First-principles data

We ran r2SCAN on Sr2Mg2GeSi [P-6m2] and found that its hole mass (in the ab plane) is 0.93 m_e and its hole mass (along c) is 0.077 m_e. When Sr2NiMoO6 [I4/m] is calculated with r²SCAN+U, the hole mass (in the ab plane) is 1.9 m_e. When CaF6Sr2 [Immm, no. 71] is calculated with r2SCAN, the hole mass (along b) is 1.8 m_e, the hole mass (along a) is 5.7 m_e and the hole mass (along c) is 6.3 m_e. We ran r²SCAN+rVV10 on C13H7ClN2O2 [P-1, no. 2] and found that its hole mass (along a) is 1.8 m_e and its hole mass (at 18° from c) is 15 m_e.